First-principles data

TaSnPt<sub>2</sub>Te<sub>8</sub> (P2/m, no. 10)
functional: DFT-r2SCAN
remark: doubtful: it relaxed to a cell whose proportions differ from the given one's by over 8%
density of states within about 0.4 eV of the Fermi level: 0.495 states/eV per atom